{"compound": "LiRbSO4", "space_group": "#33", "method": "PBE0", "formation energy per atom [eV/atom]": -1.98}